Computed values

Within r2SCAN meta-GGA, an In atom (bonded to 6 O; 3.66 Å from the defect) at an O vacancy holding one H (charge +1; as H on metal; the missing O was bonded to 2 In and 1 Ga; nearest metals Ga at 1.9 Å, In at 2.1 Å, In at 2.7 Å, In at 3.3 Å and In at 3.5 Å) in amorphous In-Ga mixed oxide with a molar In-to-Ga ratio of 2:1 (remark: such values missed their lab check, which had only other elements; a learned potential made the glass) is found to have a ¹¹⁵In NMR quadrupolar coupling parameter C_Q of 239 MHz and an electric-field-gradient (EFG) asymmetry η of 0.85. Within HSE06 on r2SCAN geometries, an In atom (bonded to 5 O at 2.09 to 2.16 Å) in amorphous In-Ga mixed oxide with a molar In-to-Ga ratio of 1:1 (no defects, quench #8) (remark: such values missed their lab check, which had only other elements; a learned potential made the glass) is found to have a ¹¹⁵In NMR quadrupolar coupling parameter C_Q of 156 MHz. Within r2SCAN meta-GGA, an In atom (bonded to 6 O; 3.64 Å from the defect) at an O vacancy holding one H (charge +1; as H on metal; the missing O was bonded to 1 In, 1 Ga and 1 Zn; nearest metals Ga at 1.8 Å, In at 2.1 Å, Zn at 2.3 Å, Ga at 3.1 Å and In at 3.7 Å) in amorphous InGaZnO_x (In/Ga/Zn molar ratio 3/2/1) (remark: such values missed their lab check, which had only other elements; a learned potential made the glass) is found to have a ¹¹⁵In NMR quadrupolar coupling parameter C_Q of -90 MHz and an electric-field-gradient (EFG) asymmetry η of 0.56. An In atom (bonded to 6 O at 2.12 to 2.29 Å) in amorphous In-Zn mixed oxide with a molar In-to-Zn ratio of 5:1 (no defects, quench #4) was studied in r2SCAN meta-GGA (remark: such values missed their lab check, which had only other elements; a learned potential made the glass), where its ¹¹⁵In NMR quadrupolar coupling parameter C_Q equals 169 MHz and its electric-field-gradient (EFG) asymmetry η equals 0.53.